Crystal	Symmetry	System	Method	Remark	Result
orthorhombic (Pca2_1) Hf0.5Zr0.5O2(111) ferroelectric capacitor with Ru(0001) electrodes at zero bias	-	6 cation planes thick, ordered alloy, hcp Ru strained to fit the film, abrupt single-domain model, polarization counted from cubic fluorite, with 1/4 O removed for each outermost cation at its top interface, polarized away from the top interface	LDA on r²SCAN+rVV10 geometries	the same calculation in HSE06 missed its lab check	electron SBH at the interface on the tail side of the polarization vector 1.36 eV; φ_Bn at the interface where P points from the film into the electrode 1.69 eV; Schottky barrier for holes Φ_Bp (P away from the contact) 2.60 eV; hole barrier Φ_h at the interface with positive bound polarization charge 2.27 eV
amorphous SiO2 with 4.1 OH per nm²	-	band of the twist of SiH2 bonded to I and O (one mode per cell) at the reacting site after the step O-H* + SiH2I2 → O-SiH2I* + HI, 1.5 nm² cell	DFT-PBEsol	such values missed their lab check in r2SCAN+rVV10; one small patch, and a learned potential made the glass; the product may have lower forms	harmonic wavenumber 700 cm-1
gas-phase reaction AlH2(iPr) → AlH + C3H8	-	-	CCSD(T)//PBE0-D3(BJ)	not checked against measurements	ΔH_rxn at 298 K 88.0 kJ mol⁻¹
(0001)-oriented Ru surface carrying 25% of a monolayer of O in hcp hollows with 2×2 ordering	-	reaction H2 → H* + H* (dissociative adsorption), in-plane supercell area 1.01 nm²	r²SCAN+rVV10	-	TS bond length of the H–H bond that is cleaved 1.23 angstrom; lower limit of the transition-state imaginary frequency 754 cm-1
Cl-terminated Si(111) with one Cl per top-layer Si atom	-	etch step (*Si)SiCl3 + *Si-Cl → *Si-*Si + SiCl4(g), where the two that stay were already bonded before the step (SiCl4 leaving, with a neighbour's Cl; once the site has reacted with 2 HCl), 1.15 nm² slab cell	HSE06-D3(BJ)//r²SCAN+rVV10	r2SCAN+rVV10 missed its lab check on desorption; includes the strain of a crowded layer	net reaction energy after product desorption 0.20 eV
amorphous In-Ga-Zn oxide (In:Ga:Zn = 2:1:1)	-	13 non-hydroxyl O atoms (those within 4 Å of the defect) at interstitial H (charge +1; as a hydroxyl; nearest metals Ga at 2.3 Å, In at 2.4 Å, Ga at 2.5 Å, Ga at 2.8 Å and In at 3.0 Å)	DFT-r2SCAN	not checked against measurements; a learned potential made the glass; without the cell's charged background, about 0.2 eV higher per unit of positive charge	average initial-state O 1s core-level binding energy shift relative to the same atoms in the defect-free structure 0.08 eV
dissociation of adsorbed SiF4 into adsorbed SiF3 and F on Si-precovered Mo(321) (16.2 Si atoms per nm²)	-	slab cell with a surface area of 1.11 nm²	r²SCAN+rVV10//rev-vdW-DF2	the same calculation in rev-vdW-DF2 missed its lab check on clean surfaces' barriers; the clean surface's value is doubtful; it binds differently on the clean surface	transition-state energy relative to that on the clean surface, both referenced to the gas phase 1.22 eV
aqueous cleavage of the Ge-Ge bond of GeH2(GeH3)-GeH3 (a cluster model of germanium) by two HF	-	1 M pre-complexed etchant, +3 explicit H2O, direct reaction, no adduct formed	ωB97M-V/SMD//B3LYP-D4	this method missed its lab check; ωB97M-V's barriers for Ge and SiGe are far above those from measured etch rates	effective activation Gibbs energy at 25 °C (maximum rise above the lowest preceding minimum, reactants included) 163.2 kJ mol⁻¹; log₁₀(k_TST/s⁻¹) per bond (25 °C, [preassociated etchant] = 1 M) -15.8
Ge-I	-	substitutional Co (CoGe), N↑ − N↓ equivalent to 2 μB at q = -1 and 3 μB at q = -2	DD-r²SCAN	depends on the cell's size; this level is far from its measurements; such values missed their lab check	PL FWHM (0 K, electron capture, initial charge -1) 0.05 eV; emission FWHM at 0 K for hole capture in charge state -2 0.04 eV
wurtzite AlN	P63mc, hexagonal	P-on-Al substitution (PAl), charge -3, spin 1/2, about C1 symmetry, nucleus: N with 4 Al at 1.85 to 1.94 Å, 3.07 Å from the atom with the most spin	PBEsol on HSE06 geometries	this charge is never the stable one	a_iso(¹⁴N) 14.6 MHz; dipolar hyperfine coupling T of ¹⁴N (A∥ = A_iso + 2T) 1.73 MHz; ¹⁴N nuclear quadrupole coupling constant -0.27 MHz; atomic spin population (Voronoi partitioning) 0.041 electrons
AuLi2Sb	F-43m, cubic	DFT-r2SCAN optimised crystal structure	DFT-PBEsol	the lattice has imaginary phonons at 295 K in one or more functionals	ρ₀λ figure of merit in the constant-mean-free-path approximation 58.0 ×10⁻¹⁶ Ω m²
clean Ir(111) surface	-	surface Ir atom (bonded to H and 9 Ir; 0.1 Å above the adsorbate-free surface's top heavy atom) beside adsorbed atomic H, surface coverage 0.98 nm⁻²	r²SCAN+rVV10	-	r(Ir-H) 1.59 angstrom; length of the shortest iridium–iridium bond 2.72 angstrom; max. Ir-Ir bond distance 2.73 angstrom
polar orthorhombic (Pca21) Hf0.5Zr0.5O2 with Bi on 12.5% of the cation sites and compensating vacancies on 3.12% of the O sites	-	zero stress, single Hf14Zr14Bi4O62 SQS, lowest-energy unconstrained switching path found, 32 f.u. reversed	HSE06 on r²SCAN+rVV10 geometries	not checked against measurements	ferroelectric switching energy barrier 24.3 meV per formula unit
beta-SiC	-	P-on-Si substitution neighboring an interstitial H atom (P_{Si}–H_{i}), energetically preferred configuration in each charge state	DFT-r2SCAN	not checked against measurements	relaxation volume in charge state 0 -0.2 Å^3; biaxial strain coefficient of the formation energy, (001) plane, tensile strain positive, charge state q = 0 4 meV/%; formation energy change per unit tensile strain under [110] uniaxial stress, defect charge 0 2 meV/%
BaGa4	I4/mmm	r2SCAN structure	r²SCAN + SOC + Boltzmann transport with a constant mean free path	the same calculation in r2SCAN missed its lab check; the mean Hall coefficient's sign depends on the scattering that is assumed	ordinary low-field Hall coefficient R_H for B ∥ a at 295 K (negative for electrons) -0.671 ×10⁻¹⁰ m³/C; low-field ordinary Hall coefficient R_H at 295 K for B ∥ c -3.91 ×10⁻¹⁰ m³/C; low-field ordinary Hall constant at 295 K, averaged over field directions (positive if hole-like) -1.75 ×10⁻¹⁰ m³/C
polar orthorhombic (Pca21) HfO2 with Al on 6.25% of the cation sites and compensating vacancies on 1.56% of the O sites	-	Hf30Al2O63 SQS (one configuration), (111) film strained biaxially by +1%, collective polarization reversal with role reversal of polar and spacer layers	r²SCAN+rVV10	-	saddle-point volume per cation site 34.48 Å^3; calculated band gap (at the transition state) 4.27 eV
pseudomorphic Os on Nb(110)	-	-	DFT-PBEsol	the same calculation in r2SCAN+rVV10 missed its lab check on wetting; a stack has a lower form in a 2×2 cell	ΔE_f (ML 1) per atom vs. unstrained bulk metal, negative for wetting 0.49 eV; energy per atom to add ML 2, referenced to strain-free bulk metal 0.85 eV; energy per atom to add ML 3, referenced to strain-free bulk metal 0.55 eV; areal energy cost of depositing the first monolayer from the bulk metal (negative if favorable) 1.04 J m⁻²; first-layer binding energy per atom with respect to isolated gas-phase atoms (positive if bound) 8.97 eV; subsurface burial energy of the first monolayer, per atom (negative if burial is favored) -0.35 eV
HfO2(001) (monoclinic, hydroxylated, bridging OH at 7.6 nm⁻²)	-	C atom (in C6H18N3Sn; bonded to 3 H and N; C-N 1.48 Å; one of 5 alike) of the adsorbed product of the step O-H* + Sn(NMe2)4 → O-Sn(NMe2)3* + HNMe2, surface coverage 0.95 nm⁻²	r²SCAN+rVV10	the product may have lower forms	shortest C–H bond length 1.08 angstrom; maximum bond distance r_max(C–H) 1.10 angstrom; vertical position with respect to the top non-H surface atom prior to adsorption 2.3 angstrom
*SiCl2F2 → *SiClF2 + *Cl on the Ni/Si-terminated NiSi(111) facet	-	-	harmonic transition-state theory on optB88-vdW//rev-vdW-DF2	the same calculation in rev-vdW-DF2 missed its lab check on barriers	base-10 logarithm of the forward reaction rate constant in s⁻¹ at 200 °C 5.7; base-10 logarithm of the forward reaction rate constant in s⁻¹ at 300 °C 6.8; base-10 logarithm of the forward reaction rate constant in s⁻¹ at 400 °C 7.6; lg(k_rev/s⁻¹) at 300 °C, site-normalised, unit coverages -4.9; log10 of the reaction probability per gas-surface collision at 300 °C -5.8
Ruddlesden-Popper Sr2TiO4 with 1 La for Sr and 1 Na for Sr in 4 formula units	-	lowest arrangement found, stress-free, space group Cm, the ideal Ruddlesden-Popper cell's axes a ≤ b	PBEsol on r²SCAN+rVV10 geometries	not checked against measurements	mean La Born charge Z* parallel to a 3.95 e; average Born effective charge of La along the b axis 3.95 e; mean Z*_cc(La) 4.24 e; mean Na Born charge Z* parallel to a 1.10 e; average Born effective charge of Na along the b axis 1.10 e; mean Z*_cc(Na) 1.28 e
alpha-Al2O3	R-3c, rhombohedral	N-on-O substitution neighboring a N-on-O substitution (NO–NO), charge -1, spin 1/2, about C1 symmetry, nucleus: Al with 5 O at 1.87 to 2.01 Å and 1 N at 1.98 Å, 1.98 Å from the atom with the most spin	PBEsol on HSE06 geometries	-	atomic spin population (Voronoi partitioning) 0.009 electrons
amorphous Si3N4 with NH2 and NH site densities of 4.3 and 4.3 nm⁻², respectively, vs. amorphous SiO2 with an OH site density of 4.1 nm⁻²	-	initial uptake of (1,3-cyclohexadiene)(p-cymene)ruthenium with no inhibitor, p_precursor = 10 Pa	transition-state theory on optB88-vdW//r²SCAN+rVV10 (no better than guessing on published processes)	r2SCAN+rVV10 missed its lab check on sticking probabilities; first steps on ideal surfaces, not a film's selectivity; one patch of a glass that a learned potential made; the limits are for a further step that takes 1 s or no time; the slab has a lower form; this approach missed its lab check on selectivity; uptake on Si3N4 may be too low; uptake on SiO2 may be too low	lower-bound estimate of the decadic logarithm of the uptake-rate ratio of Si3N4 to SiO2 at 150 °C -13.4; lower-bound estimate of the decadic logarithm of the uptake-rate ratio of Si3N4 to SiO2 at 250 °C -14.5; lower-bound estimate of the decadic logarithm of the uptake-rate ratio of Si3N4 to SiO2 at 350 °C -14.7; upper estimate of the log10 relative uptake rate, Si3N4 versus SiO2, at 150 °C -4.0; upper estimate of the log10 relative uptake rate, Si3N4 versus SiO2, at 250 °C -0.3; upper estimate of the log10 relative uptake rate, Si3N4 versus SiO2, at 350 °C 1.7
the transition state of the gas-phase oxidative addition Ru(CO)3 + H2 → RuH2(CO)3	-	singlet path, step 2 of 2	ωB97X-D3(BJ)	-	breaking H–H bond length 0.83 angstrom; Mayer index for the H–H bond that undergoes scission 0.67; r_Ru–H (bond formed during the reaction) 1.81 angstrom; bond order (Mayer) of the Ru–H bond formed on going from reactants to products 0.28
2H-WSe2	-	Pt-on-W substitution (PtW)	DFT-HSE06	a charge may not be stable	lower end of the stable charge-state range -2 e